First-principles data

crystal; case; theory; remark; activation barrier (from the adsorbed state) [eV]; transition-state energy (relative to the separated reactants) [eV]; reverse barrier (from the adsorbed products) [eV]
α-cristobalite SiO2(101) slab with 4.9 single Si–OH groups per square nanometer of surface; "reaction O-InMe2* + tBuOH → O-InMe(OtBu)* + CH4 (co-reactant's ligand exchange; following O-H* + InMe3 → O-InMe2* + CH4; the grafted In is bonded to one O and one OH of the surface), in-plane supercell area of 1.63 nm²"; r2SCAN+rVV10; this method missed its lab check on barriers; 1.21; 0.13; 1.43